* amorphous In-Zn oxide (In:Zn = 1:3), O atom (neighbours Zn at 1.95 Å (which has 4 O), Zn at 2.01 Å (4 O), Zn at 2.01 Å (3 O), In at 2.08 Å (5 O); 2.77 Å from the defect) at an O vacancy (charge 0; the missing O was bonded to 1 In and 3 Zn; nearest metals Zn at 1.6 Å, Zn at 1.8 Å, In at 1.9 Å, Zn at 3.1 Å and Zn at 3.2 Å): LAK with a full core hole on r²SCAN geometries (remark: such values missed their lab check; a learned potential made the glass; it may ionize in a larger cell) defect-induced shift of the same atom's O K-edge onset -0.07 eV, centre-of-gravity shift of the O K-edge absorption spectrum with respect to the same atom in the defect-free cell 0.03 eV